* RbFe2F6 (space group Pnma): r2SCAN spin polarisation of a current along its best direction 0.0 %, largest altermagnetic splitting 0.00 eV, mean altermagnetic splitting 0.000 eV, lead of the best altermagnetic order over the best other -4.1 meV per magnetic atom
* BPd3 (space group Pnma): r2SCAN formation energy -0.3 eV per atom
* F3InV (space group P63mc): r2SCAN+U formation energy -2.4 eV per atom
* CoCuO5SrY (space group P4mm): r2SCAN volume 12 Å³ per atom